[HSE] rhombohedral SrCaZrPbO6 (R3), -1.6% uniaxial strain along [1-100]: calculated lowest direct bandgap = 4.097 eV
[DFT-LDA] trigonal PbSiTeO6 (P312): CBM effective mass = 0.46 m0
[r2SCAN+D3(BJ)-ATM] 8H-carborundum, +3% uniaxial strain along [1-100], other dimensions held: calculated lowest direct bandgap = 3.175 eV [measured: unstrained SiC (3C, F-43m): smallest direct gap = 6.0 eV (298 K)]
[BEEF-vdW] orthorhombic Y2ZrScP2 (Immm): DOS within ~0.4 eV of EF = 1.018 states/eV per atom